First-principles data

According to GLLB-SC, NaBiF6 [Fm-3m] (remark: doubtful: the pseudopotential, basis or grid may have caused an error) has an electron effective mass of 5.26 m_0. At the PBE level, rhombohedral Ag$_6$SiMoO$_8$ [R3, rhombohedral] shows an electron effective mass of 0.59 m_0. At the rev-vdW-DF2 level, MnPbCl6 [R3] shows an electron effective mass of 1.25 m_0. At the TPSS level, CdI4Pb [P4/mmm, no. 123] (remark: doubtful: the gap is so narrow that the bands may be inverted) shows an electron effective mass of 0.36 m_0.